crystal, space group, case, functional, remark, result, experiment
β-Nb2C, -, -, SevenNet-0 (machine-learned potential), -, formation energy -0.5 eV/atom, Nb2C (β): formation enthalpy = -195 kJ/mol (298.15 K)
orthorhombic AuCu4Mg3Zn, Fmm2, -, r²SCAN, -, density of states within about 0.4 eV of the Fermi level 0.281 states/eV per atom; energy of mixing from AuCu4Zn4 and AuCu4Mg4 in the I4/mmm structure -9.291 meV/atom, -
trigonal HgBr2, P-3m1, "sheet, 1 monolayer", PET-OMat-S+D3(BJ) (machine-learned potential), -, cleavage energy 0.2 J/m2, -
L12 TiAl3, -, -, r2SCAN+rVV10, -, density of states within about 0.4 eV of the Fermi level 0.515 states/eV per atom, -
V2CoPd, P4/mmm, -, GGA-PBEsol, -, formation energy -0.2 eV/atom, -
orthorhombic AuCu4, Immm, -, GGA-PBEsol, -, lowest optical phonon at the zone centre (negative if imaginary) 80.29 cm⁻¹, -
triclinic Fe4Pt5Ni4, P-1, "Ni_Pt[0] defect (next to 4 Fe and 8 Pt), 26 atoms/cell", r2SCAN+rVV10, -, density of states within about 0.4 eV of the Fermi level 0.663 states/eV per atom; spin polarisation near the Fermi level -57.78 %; net spin moment of the cell 36.11 μB; largest spin moment on one atom 3.348 μB, -
tetragonal Cd2SnGeAs4(1 0 0) surface, I-42m, slab thickness = 14.7 Å, GAM, -, ionization potential 4.7 eV, -
trigonal InAl5P2As4, P3m1, "Al_In[0] defect, vs. pure elements, 48 atoms/cell", r²SCAN, -, formation energy -0.8 eV, -
tetragonal MgTi2Nb(1 1 0) surface, P4/mmm, slab thickness = 4.7 Å, r2SCAN+SOC, -, theoretical band gap 0.0 eV, -
hexagonal BaPt4Al6, P-6m2, "Al_i[0] defect, vs. pure elements, 33 atoms/cell", MS1, doubtful: it includes the strain energy of another functional's geometry, formation energy 2.4 eV, -
NaMgLaTeO6, P21/m, "Li substituting for Na, 1 in 4", r²SCAN, -, substitution energy 0.2 eV, -
rhombohedral MgCN2(10-10) surface, R-3m, slab thickness = 6.6 Å, r²SCAN, -, mean distance to the nearest neighbour 1.424 Å; distance between the film's outermost nuclei 6.014 Å; shortest distance between two atoms 1.182 Å, -
triclinic Ag3AuHg4S4, P-1, -, r²SCAN, -, density 8.265 g/cm³; mean distance to the nearest neighbour 2.386 Å; lattice constant a 6.283 Å; lattice constant b 6.366 Å; lattice constant c 7.948 Å; mean distance from Au to its 2 nearest neighbours 2.317 Å, -
orthorhombic Ru3Rh, Imm2, -, optB88-vdW, -, density of states within about 0.2 eV of the Fermi level 0.907 states/eV per atom; mean Fermi velocity 5.200 10⁵ m/s, -
tetragonal V5Mo4Rh(1 1 0) surface, P4/mmm, slab thickness = 6.4 Å, GGA-PBEsol, doubtful, density of states within about 0.2 eV of the Fermi level 1.273 states/eV per atom, -
inverse Heusler Mn2RuSn, F-43m, "Ge_Sn defect, substituted fraction x = 1/8", r²SCAN, "doubtful: the run may have ended in a false, metastable or unconverged electronic or spin state", lattice constant a 6.283 Å; mean distance from the doped site to its 8 nearest neighbours 2.616 Å; change in volume per atom -1.258 %, -
monoclinic Sc3InAl4N8, Pm, "V_N[0] defect (site 2 of 8), 48 atoms/cell", r2SCAN+rVV10, -, net spin moment of the cell 1 μB; largest spin moment on one atom 0.104 μB, -
Zr3MnAl3Si2, P-62m, -, SevenNet-l3i5 (machine-learned potential), -, elastic constant C44 69.21 GPa; Poisson's ratio (Hill average) 0.322; longitudinal speed of sound in a polycrystal 6.072 km/s; transverse speed of sound in a polycrystal 3.109 km/s; elastic Debye temperature 404.4 K, -
tetragonal SrIr2Ge2, I4/mmm, -, GGA-PBEsol, -, volume 19 Å³/atom, -
W4B3, C2/m, "(110) surface, 11.8 Å film", r²SCAN, -, mean distance to the nearest neighbour 2.050 Å; distance between the film's outermost nuclei 10.89 Å; shortest distance between two atoms 1.734 Å, -
tetragonal Ag5Se4, I4/m, -, optPBE-vdW, -, density of states within about 0.4 eV of the Fermi level 0.476 states/eV per atom, -
monoclinic BaAgInP2, C2/m, -, HSE, -, formation energy -0.6 eV/atom, -
RhAuIn4, -, "(101) film, about 7 Å thick ({111} on the underlying cubic axes), with Tl for the outermost In", GGA-PBEsol, -, work function 4.0 eV, -